Calculated properties

Q: What does PBE0 give for rhombohedral Li₅NCl₂ (R3̄m)?
A: The calculated maximum gap around the Fermi energy is 3.861 eV and the calculated energy gap between occupied and unoccupied states is 3.861 eV.

Q: What does AM05 give for Cl substituting for S (site 2 of 2) in Zn2SSe (R3m) (1 in 8) (remark: doubtful)?
A: The calculated maximum gap around the Fermi energy is 1.449 eV.